Calculated properties

According to r²SCAN+D3(BJ), ordered ZnS0.5Se0.25Te0.25 in Pm (+0.8% [100] uniaxial strain) has a mean electronic relative permittivity of 6.261 and a long-wavelength refractive index (mean over directions) of 2.502.

According to SG4, ordered Mg0.5Cd0.5Se0.75Te0.25 in Pm (remark: doubtful) has a mean electronic relative permittivity of 6.329 and a long-wavelength refractive index (mean over directions) of 2.516.

At the GAM level, CdB2PbO6 in R-3 shows a mean electronic relative permittivity of 4.218, a long-wavelength refractive index (mean over directions) of 2.054 and a birefringence (extraordinary less ordinary index) of -0.257.

According to PBEsol, WMo2N6 in C222 (remark: doubtful) has a mean electronic relative permittivity of 13.88 and a long-wavelength refractive index (mean over directions) of 3.725.

According to LDA, Mg3CdO4 in Pmmm (+1.5% uniaxial strain along [100], other dimensions held) has a mean electronic relative permittivity of 3.904 and a long-wavelength refractive index (mean over directions) of 1.976.

At the EV93 level, AuCs3O in P63/mmc shows a mean electronic relative permittivity of 4.175 and a long-wavelength refractive index (mean over directions) of 2.043.

At the r²SCAN+D3(BJ)-ATM level, Ca2InSbO6 in C2/m (+0.8% biaxial strain in the (100) plane) shows a mean electronic relative permittivity of 3.888 and a long-wavelength refractive index (mean over directions) of 1.972.

According to PBEsol, RbScTeSe in P1 has a mean electronic relative permittivity of 7.549 and a long-wavelength refractive index (mean over directions) of 2.748.

According to LDA+U, ordered CoPSe0.25S0.75 in R3 has a mean electronic relative permittivity of 18.42 and a long-wavelength refractive index (mean over directions) of 4.292.

According to PBEsol, AgAuSrSnCl6 in R3 has a mean electronic relative permittivity of 4.111 and a long-wavelength refractive index (mean over directions) of 2.027.

At the PBEsol level, ordered BaAl0.5Ga1.5O4 in P1 shows a mean electronic relative permittivity of 3.387 and a long-wavelength refractive index (mean over directions) of 1.840.

According to r²SCAN+D3(BJ)-ATM, Rb2Po in I4/mmm has a mean electronic relative permittivity of 3.505 and a long-wavelength refractive index (mean over directions) of 1.872.